DFT results

When monoclinic Ge1 Ir2 Si1 in P2_1/c, no. 14 is calculated with r2SCAN, the formation energy per atom is -0.6 eV per atom.

When monoclinic Au5 Zn1 in C2/m, no. 12 is calculated with LDA, the formation energy per atom is -0.1 eV per atom.